Computed values

Within MACE-MPA-0 (machine-learned potential), orthorhombic Au6Pd2Sn3Sb in Pmm2 is found to have a ΔHf of 0.02 eV atom⁻¹. triclinic Sn2GeTeSe3 in P1 (P1 configuration, 46% heteroatomic pairs) was studied in hybrid DFT (HSE06) (remark: doubtful: it includes the strain energy of another functional's geometry), where its ΔHf equals -0.23 eV atom⁻¹.